crystal  space group  case  method  electron work function [eV]
Zr2TiN(010)  Immm  film thickness 6.1 Å  r2SCAN+SOC  3.2